Crystal  Symmetry  Functional  Remark  Highest phonon wavenumber at q = 0 (without LO–TO splitting) [cm⁻¹]
CeOS  F$\bar{4}$3m, No. 216  DFT (LDA)  without LO-TO splitting  334
ordered Ge$_{0.75}$Si$_{0.25}$  P3m1, No. 156  DFT (LDA)  without LO-TO splitting  402